DFT results

| Formula | Symmetry | Case | Theory | Calculated bandgap energy [eV] |
|---|---|---|---|---|
| Cu2KRbO4 | Amm2, orthorhombic | +1.6% biaxial strain in the (001) plane | DFT-PBE | 0.86 |
| InSc4N5 | R-3m, rhombohedral | - | rSCAN | 0.80 |